Simulation summary

## ilmenite-type MgGeO3 (space group R-3), Sn substituting for Mg, 1 in 8
MACE-MPA-0 (machine-learned potential) results
substitutional energy: 4.87 eV

## TiNi2Si6 (space group P-3m1), scandium at the titanium position, on 1 of 4 sublattice sites
r2SCAN+SOC results
substitutional energy: -0.29 eV